| compound | space group | system | theory | result |
|---|---|---|---|---|
| LaSc₂Al₃ | P4/mmm | - | DFT-HSE06 | enthalpy of formation -0.47 eV atom⁻¹ |
| GeSiC2 | P-4m2 | +1% biaxial strain in the (001) plane | DFT-PBEsol | total energy per atom referenced to zero strain 2.547 meV per atom; average in-plane stress (σxx + σyy)/2 (tensile > 0) 3.818 GPa |